DFT results

Heusler TiNi₂Al by PBEsol+DMFT → largest long-lived d-shell local moment in the paramagnetic state 0.115 μB, largest instantaneous d-electron local moment 1.605 μB, mass enhancement m*/m 1.294